Computed values

LDA run on tetragonal CuGa₃As₂Te₂ (space group P4̄m2, No. 115) finished: average volume per atom = 24.1 A^3/atom